When TiCl₄ on θ-TaN(0001) with a full NH layer in place of the next N layer (coverage 1.12 per nm², intact) is calculated with r2SCAN+rVV10 (remark: not checked against measurements; an idealized termination), the adsorption energy (negative if bound) is -0.92 eV. When the elementary step CoH(PF₃)₄* → Co(PF₃)₄* + H* at the Co/Si-terminated (100) surface of CoSi is calculated with harmonic transition-state theory on rev-vdW-DF2 (remark: this method missed its lab check on barriers; no saddle was found on the path), the log10 of the forward rate constant in s⁻¹ (200 °C) is 10.2, the log10 of the forward rate constant in s⁻¹ (300 °C) is 10.8, the log10 of the forward rate constant in s⁻¹ (400 °C) is 11.2, the log10 of the backward rate constant in s⁻¹ (300 °C, per site at unit coverages) is 10.5 and the log10 of the reaction probability per collision from the gas (300 °C) is -0.7.